First-principles data

compound; case; functional; remark; result
(2×1)-reconstructed Si(100) carrying one Cl on every dimer atom; "etch step (*Ge)2(*GeCl)SiCl + Cl(g) → (*Ge)2SiCl2 + *GeCl• (Cl• breaking the Si-Ge dimer bond, from the Si side; Ge in place of three of the site's Si neighbours), 1.18 nm² supercell"; HSE06-D3(BJ)//r2SCAN+rVV10; "this method missed its lab check on barriers; a structure isn't fully relaxed; its electronic state is in doubt; other bonds change too; semilocal DFT tends to lower or remove radicals' barriers; the etchant has already bound at the start; the saddle may be that of another motion"; E_a from an intermediate 0.50 eV
α-cristobalite SiO2(101) terminated by 4.9 non-geminal single silanol groups per nm²; "reaction O-SiMe2(NMe2)* + H2O2 → O-SiMe(NMe2)(OMe)* + H2O (oxidant's insertion; following O-H* + SiMe2(NMe2)2 → O-SiMe2(NMe2)* + HNMe2; the grafted Si is bonded to one O of the surface), 1.63 nm² supercell"; rev-vdW-DF2//r2SCAN+rVV10; "not checked against measurements; a structure isn't fully relaxed"; "activation energy with respect to the adsorbed reactant 1.70 eV; transition-state energy relative to the separated reactants 1.07 eV; backward barrier from the adsorbed products 5.21 eV"